Computed values

SiN2 in Pa-3, -1.2% uniaxial strain along [001]; GFN1-xTB (tight binding) (remark: doubtful); electron effective mass m* 1.79 m0
La3CuZrS7 in P63, +2.4% biaxial strain in the (10-10) plane, other dimensions held; HSE06 hybrid DFT; calculated electronic band gap 2.9 eV
Bi2SbS2 in C2/m, (001)-plane biaxial strain: +4.5%; CHGNet 0.3.0 (machine-learned potential) (remark: doubtful: it relaxed to a cell whose proportions differ from the given one's by over 8%); cell volume per atom 30 Å³/atom
C10H18 in P21/c, at 0.5 GPa; DD-r2SCANH; calculated electronic band gap 9.6 eV
B2PSb in I-42d; DFT (PBEsol); arithmetic mean of the Voigt and Reuss shear moduli 118.5 GPa; Young's modulus E in the Hill approximation 275.2 GPa; C11 261.6 GPa; C12 69.02 GPa; C13 76.33 GPa
Ga4S2Se3Te in Pm; rev-vdW-DF2; reflectivity at 589 nm 33.56 %; optical constant n at 589 nm 3.550; 589 nm extinction coefficient 0.820; optical constant n at 193 nm 1.716; 193 nm extinction coefficient 2.366
Mn2Ge in P-62m; r2SCAN meta-GGA; magnetic moment per atom 2.0 Bohr magnetons per atom
Be4FeGe in F-43m; r2SCAN meta-GGA; bulk modulus K 159 GPa
CdVF6 in Fm-3m, spins ferromagnetic; LDA+U; magnetic moment per atom 0.1 Bohr magnetons per atom
Y5Ge2O12 in C2/m, under uniaxial strain of -1.2% in the [100] direction; r2SCAN meta-GGA; electronic density of states near the Fermi level (within about 0.4 eV) 0.658 states/eV per atom; E_strained − E_unstrained 1.349 meV/atom; uniaxial stress (tension positive) -2.579 GPa
SnCo6Cr in P4/mmm; PBEsol+DMFT; largest lasting magnetic moment of any d shell in the paramagnetic regime 0.374 Bohr magnetons; instantaneous d-shell moment (maximum over sites) 2.043 Bohr magnetons; mass enhancement m*/m 1.677
delafossite CoPdO2; DFT (PBEsol); cell volume per atom 10 Å³/atom
Ni3AgSn3 in Cm; r2SCAN meta-GGA (remark: doubtful: it includes the strain energy of another functional's geometry); heat of formation 0.0 eV/atom
Ni3PtGe2 in P-6m2; N12; cell volume per atom 13 Å³/atom
chalcopyrite cadmium tin arsenide in I-42d, +3% (001) biaxial strain, out-of-plane dimension fixed; HSE06 hybrid DFT; E_strained − E_unstrained 17.02 meV/atom; mean in-plane stress σ_∥ (positive = tensile) 2.983 GPa
Nb5Se4 in I4/m; r2SCAN+D3(BJ); electronic density of states near the Fermi level (within about 0.2 eV) 0.510 states/eV per atom
Pd2Co9Fe in P3m1; DFT (PBEsol); lowest Γ-point phonon frequency excluding acoustic modes (imaginary reported as negative) 27.49 cm^-1
NiFeF6 in R-3; DFT (PBEsol); magnetic moment per atom 0.7 Bohr magnetons per atom
AlGaSb2 in P3m1; DFT-LDA; directionally averaged hole effective mass (harmonic mean) 0.110 m0
Al4FeSc2Ge2 in I4/mmm; r2SCAN meta-GGA; heat of formation -0.5 eV/atom
lanthanum disilicate (La2Si2O7) in P21; r2SCAN meta-GGA; crystal density 5.848 g/cm3; mean nearest-neighbour distance 1.841 Å; a 7.243 Å; cell parameter along the b axis 5.657 Å; lattice parameter c 12.49 Å; β (conventional cell) 98.33 °; vs experiment: La2Si2O7 (monoclinic, P21/c): density 4.85 g/cm³
eta-manganese(II) nitride, spin-polarized, FM; r2SCAN meta-GGA; magnetic moment per atom 2.1 Bohr magnetons per atom
Fe7Si2O12 in C2/c; vdW-DF-cx; magnetic moment per atom 1.2 Bohr magnetons per atom
Ac2SiI2 in P-3m1, (0001)-plane biaxial strain: +2%; rev-vdW-DF2; ε_zz (z normal to the (0001) plane) -1.807 %